{"compound": "CaNi2Si (calcium nickel silicide)", "space_group": "Pmmn", "method": "PET-OMat-S (machine-learned potential)", "lowest optical phonon at the zone centre (negative if imaginary) [cm⁻¹]": 101.0}
{"compound": "Ta-Pt compound Ta5Pt", "space_group": "Cmmm", "system": "on the lattice of V5Pt", "method": "PET-OMat-S (machine-learned potential)", "lowest optical phonon at the zone centre (negative if imaginary) [cm⁻¹]": 124.8}
{"compound": "NbW3", "space_group": "P42/mmc", "method": "PET-MAD-S 1.6 (machine-learned potential)", "lowest optical phonon at the zone centre (negative if imaginary) [cm⁻¹]": 105.3}
{"compound": "ordered InP0.5As0.5", "space_group": "R3m", "system": "+3% biaxial strain in the (0001) plane, other dimensions held", "method": "r²SCAN", "lowest optical phonon at the zone centre (negative if imaginary) [cm⁻¹]": 40.48}
{"compound": "TlTaF6 (thallium tantalum fluoride)", "space_group": "R-3m", "method": "LDA", "lowest optical phonon at the zone centre (negative if imaginary) [cm⁻¹]": -54.41}
{"compound": "KH4WNS4", "space_group": "I-4", "method": "r²SCAN+D3(BJ)", "lowest optical phonon at the zone centre (negative if imaginary) [cm⁻¹]": 43.99}
{"compound": "Mg2CdS2Se", "space_group": "R3m", "system": "at 8 GPa", "method": "PET-OMat-S+D3(BJ) (machine-learned potential)", "lowest optical phonon at the zone centre (negative if imaginary) [cm⁻¹]": 14.76}
{"compound": "Mg3VO4 (magnesium vanadium oxide)", "space_group": "P2/c", "method": "r²SCAN", "lowest optical phonon at the zone centre (negative if imaginary) [cm⁻¹]": 205.1}
{"compound": "Al4In2N3As3", "space_group": "P3m1", "method": "PET-MAD-S 1.6 (machine-learned potential)", "lowest optical phonon at the zone centre (negative if imaginary) [cm⁻¹]": 37.22}
{"compound": "Pd9InSb2 (palladium indium antimonide)", "space_group": "P-3m1", "system": "on the lattice of Ni9InSb2", "method": "r²SCAN", "lowest optical phonon at the zone centre (negative if imaginary) [cm⁻¹]": 108.8}
{"compound": "Zr-Zn compound ZrZn5", "space_group": "Cmmm", "method": "HISS", "lowest optical phonon at the zone centre (negative if imaginary) [cm⁻¹]": 89.61}
{"compound": "RbScTe2 (rubidium scandium telluride)", "space_group": "R-3m", "method": "r²SCAN", "lowest optical phonon at the zone centre (negative if imaginary) [cm⁻¹]": 67.87, "mean lattice thermal conductivity at 300 K [W/(m K)]": 2.821, "lattice thermal conductivity across the c axis at 300 K [W/(m K)]": 3.086, "lattice thermal conductivity along the c axis at 300 K [W/(m K)]": 2.292, "mean lattice thermal conductivity at 300 K with a single isotope of each element [W/(m K)]": 2.864}
{"compound": "BaCu3O4", "space_group": "Cmmm", "system": "+3% biaxial strain in the (010) plane", "method": "PBEsol", "lowest optical phonon at the zone centre (negative if imaginary) [cm⁻¹]": 89.85}
{"compound": "Fe-Ni compound Fe5Ni", "space_group": "P4/mmm", "system": "+3% uniaxial strain along [001]", "method": "PET-OMat-S (machine-learned potential)", "remark": "not the ground state", "lowest optical phonon at the zone centre (negative if imaginary) [cm⁻¹]": 73.59}
{"compound": "ordered In0.5Ga0.5S0.75Se0.25", "space_group": "Cm", "method": "SevenNet-0+D3(BJ) (machine-learned potential)", "lowest optical phonon at the zone centre (negative if imaginary) [cm⁻¹]": 32.76}
{"compound": "1T-HfSe2", "space_group": "P-3m1", "system": "+2.4% shear strain between [1-100] and [11-20]", "method": "rev-vdW-DF2", "lowest optical phonon at the zone centre (negative if imaginary) [cm⁻¹]": 91.43, "mean lattice thermal conductivity at 300 K [W/(m K)]": 7.386, "lattice thermal conductivity across the c axis at 300 K [W/(m K)]": 9.969, "lattice thermal conductivity along the c axis at 300 K [W/(m K)]": 2.220, "mean lattice thermal conductivity at 300 K with a single isotope of each element [W/(m K)]": 7.461}
{"compound": "MnGaGe", "space_group": "P4/nmm", "system": "+0.75% shear strain between [110] and [001]", "method": "r²SCAN", "lowest optical phonon at the zone centre (negative if imaginary) [cm⁻¹]": 92.41}
{"compound": "LaYMo2N6", "space_group": "Pm", "system": "-1.2% uniaxial strain along [001]", "method": "r²SCAN", "lowest optical phonon at the zone centre (negative if imaginary) [cm⁻¹]": 53.63, "mean electronic relative permittivity": 7.232, "long-wavelength refractive index (mean over directions)": 2.689}
{"compound": "ordered CdS0.75Te0.25", "space_group": "Cm", "system": "-0.5% uniaxial strain along [100]", "method": "Stillinger-Weber (force field)", "lowest optical phonon at the zone centre (negative if imaginary) [cm⁻¹]": 74.55}
{"compound": "C15 Co2Ti", "space_group": "Fd-3m", "system": "+5.4% shear strain between [001] and [110]", "method": "HSE06", "lowest optical phonon at the zone centre (negative if imaginary) [cm⁻¹]": -103.4}
{"compound": "V-Rh compound VRh", "space_group": "Cmmm", "system": "+4.5% biaxial strain in the (100) plane", "method": "SevenNet-0 (machine-learned potential)", "lowest optical phonon at the zone centre (negative if imaginary) [cm⁻¹]": 86.20}
{"compound": "FeV2S6 (iron vanadium sulfide)", "space_group": "C2/m", "method": "rVV10", "lowest optical phonon at the zone centre (negative if imaginary) [cm⁻¹]": -158.9}
{"compound": "ordered Hg0.75Zn0.25S0.25Te0.75", "space_group": "R3m", "system": "+1.2% biaxial strain in the (11-20) plane", "method": "Stillinger-Weber (force field)", "lowest optical phonon at the zone centre (negative if imaginary) [cm⁻¹]": 54.30}
{"compound": "Pb3HgS4 (lead mercury sulfide)", "space_group": "P4/mmm", "method": "PBEsol", "lowest optical phonon at the zone centre (negative if imaginary) [cm⁻¹]": -29.94}
{"compound": "Mg4Sb2O", "space_group": "I4/mmm", "method": "LDA", "lowest optical phonon at the zone centre (negative if imaginary) [cm⁻¹]": 86.68}
{"compound": "MgCd2BeTe4 (magnesium cadmium beryllium telluride)", "space_group": "Pm", "method": "PBEsol", "lowest optical phonon at the zone centre (negative if imaginary) [cm⁻¹]": 24.75, "mean electronic relative permittivity": 7.529, "long-wavelength refractive index (mean over directions)": 2.744}
{"compound": "Zn2STe", "space_group": "P3m1", "system": "+1% uniaxial strain along [11-20]", "method": "HSE06", "lowest optical phonon at the zone centre (negative if imaginary) [cm⁻¹]": 36.99}
{"compound": "ScIn3Se6 (scandium indium selenide)", "space_group": "R3", "system": "on the lattice of ScIn3S6", "method": "PBEsol", "lowest optical phonon at the zone centre (negative if imaginary) [cm⁻¹]": 37.00}
{"compound": "monoclinic Cu2SiS3", "system": "+3% biaxial strain in the (001) plane", "method": "r²SCAN", "lowest optical phonon at the zone centre (negative if imaginary) [cm⁻¹]": 61.37, "mean electronic relative permittivity": 7.760, "long-wavelength refractive index (mean over directions)": 2.786}
{"compound": "Co-Mo compound CoMo3", "space_group": "Immm", "system": "+1% uniaxial strain along [001]", "method": "SevenNet-l3i5 (machine-learned potential)", "lowest optical phonon at the zone centre (negative if imaginary) [cm⁻¹]": 71.85}
{"compound": "YIn3GaN5", "space_group": "R3m", "method": "PBEsol", "lowest optical phonon at the zone centre (negative if imaginary) [cm⁻¹]": 39.06, "mean lattice thermal conductivity at 300 K [W/(m K)]": 30.20, "lattice thermal conductivity across the c axis at 300 K [W/(m K)]": 37.28, "mean lattice thermal conductivity at 300 K with a single isotope of each element [W/(m K)]": 30.58}
{"compound": "Zn-Rh-Ga compound Zn3RhGa2", "space_group": "Immm", "method": "PBEsol", "lowest optical phonon at the zone centre (negative if imaginary) [cm⁻¹]": 45.64}